DFT results

[HSE] 4H-SiC (P63mc), C on Si's site next to P on Si's site, in its lowest form at each charge (remark: a charge isn't stable at this strain; not checked against measurements): change in formation energy at -2% biaxial strain in the (001) plane (charge -1, Fermi level at the valence band top) = -356 meV
[rev-vdW-DF2] bare Al(111), ordered monolayer of the carboxylic acid C3H6O2 (R-COOH → RCOO* + ½ H2, R = ethyl), 4.84 molecules per nm², 1 per cell: mean number of bonds to the surface = 2 per molecule, mean bond length from the molecule's O to the surface's Al = 1.93 Å
[ωB97M-V/C-PCM//B3LYP-D4] the aqueous cleavage of the Ge-Si bond of GeH2(SiH3)-SiH3 (a cluster model of SiGe) by water, 1 further explicit water, in pure water, direct path with no adduct (remark: this method missed its lab check; the change with temperature is unreliable; ωB97M-V's barriers for Ge and SiGe are far above those from measured etch rates): log10 of the Eyring rate per bond in s⁻¹ (80 °C, in pure water) = -19.2, log10 of the Eyring rate per bond in s⁻¹ (160 °C, in pure water) = -14.4
[HSE06-D3//r2SCAN+rVV10] Si2Cl6 adsorbed on bare GaN(10-10), coverage 1.01 per nm², reacted: split into Si2Cl4 (on Ga and N) and 2 × Cl (on Ga), 2 Si-Cl bonds opened (remark: not checked against measurements; other products may be lower): reactive adsorption energy from the gas (negative if exothermic) = -5.74 eV
[HSE] V_Ge near the interface of HfO₂/SiO₂ on Si₀.₅Ge₀.₅(001) strained to Si, interface 1 (SiO₂ on the upper (001) face of Si₀.₅Ge₀.₅), 1.7 Å into Si₀.₅Ge₀.₅, bonded to 4 Si (remark: one site in one model; a nearby site is lower; a lower state of another sort isn't counted; includes a wider rearrangement of the stack; not converged with the cell's size; this method missed its lab check): vertical level above valence band of Si0.5Ge0.5 (charge -1 to -2) = 0.83 eV, relaxation energy after the vertical transition (charge -1 to -2) = 0.15 eV, vertical level above valence band of Si0.5Ge0.5 (charge -2 to -1) = 0.47 eV, relaxation energy after the vertical transition (charge -2 to -1) = 0.20 eV, mass-weighted displacement ΔQ between the charge states (-1/-2) = 2.6 amu^½ Å
[r2SCAN+rVV10] isolated Mo atom on substrate-free 1T-HfSe₂ single layer with a cross-layer Se vacancy pair on nearest-neighbour top and bottom sites, at its most stable site: distance from the sheet's mid-plane = 1.55 Å, Bader charge of Mo = -0.46 e, Hirshfeld moment of Mo = 1.15 μB, net spin moment = 2 μB, shortest Mo-Se distance = 2.53 Å, shortest Mo-Hf distance = 2.65 Å
[ωB97X-D3(BJ)] reactant complex of the gas-phase protolysis Ir(Me-amd)(CO)2 + HCOOH → Ir(HCOO)(CO)2 + HMe-amd, singlet; HMe-amd: N,N'-dimethylacetamidine, Me-amd: N,N'-dimethylacetamidinate: entropy at 298 K and 1 bar relative to the separated reactants = -161.2 J/(mol K), Ir-H distance (additional bond between the two reactants) = 2.27 Å, Ir-H Mayer bond order (additional bond between the two reactants) = 0.27, total Hirshfeld charge on the first reactant's atoms = 0.08 e
[HSE06 on r2SCAN geometries] Ga₂O₃ in the amorphous phase, Ga atom (bonded to 4 O; to 5 O without the defect; 2.10 Å from the defect) at an O vacancy (charge +2; the missing O was bonded to 3 Ga; nearest metals Ga at 1.7 Å, Ga at 2.1 Å, Ga at 2.8 Å, Ga at 3.1 Å and Ga at 3.6 Å) (remark: such values missed their lab check; a learned potential made the glass; includes a lasting rearrangement of the glass): quadrupole coupling C_Q of ⁷¹Ga = -13.7 MHz
[HSE06 on r2SCAN geometries] amorphous GaZnO_x (Ga/Zn = 2/1), Zn atom (bonded to 4 O; 3.76 Å from the defect) at an O vacancy (charge 0; the missing O was bonded to 2 Ga and 2 Zn; nearest metals Zn at 2.1 Å, Ga at 2.2 Å, Ga at 2.2 Å, Zn at 2.3 Å and Ga at 3.5 Å) (remark: such values missed their lab check; a learned potential made the glass): quadrupole coupling C_Q of ⁶⁷Zn = -24.4 MHz
[r2SCAN on r2SCAN+rVV10 geometries] hydroxylated monoclinic ZrO₂(1̄11) surface (4.5 bridging OH/nm²), surface Zr atom (bonded to 6 O and H; 1.3 Å below the adsorbate-free surface's top heavy atom) beside the adsorbed product of the step O-H* + SiH2Cl2 → O-SiH2Cl* + HCl, θ = 0.75 nm⁻² (remark: the product may have lower forms): Bader charge of Zr (ground state) = 2.61 e, Bader charge of Zr (with the core hole, counting its charge) = 2.63 e
[r2SCAN+rVV10 on rev-vdW-DF2 geometries] bare (0001)-oriented cobalt surface, ordered monolayer of the thiol C11H22S (R-SH → RS* + ½ H2, R = undec-10-enyl) (remark: this kind of calculation missed its lab check): packing density with the lowest energy per molecule (out of 3.81, 4.76 and 5.44) = 3.81 molecules/nm²
[DFT-LDA] SrO:Mg (rock salt, 1 Mg_Sr in 16 f.u.), relaxed to zero stress, R3m symmetry, referred to the pseudocubic cell with a ≤ b ≤ c (remark: the same calculation in r2SCAN+rVV10 missed its lab check): soft-mode frequency along a = 210 cm-1, soft-mode frequency along b = 210 cm-1, soft-mode frequency along c = 210 cm-1, soft-mode share of the ionic permittivity along a = 0.14, soft-mode share of the ionic permittivity along b = 0.14, soft-mode share of the ionic permittivity along c = 0.14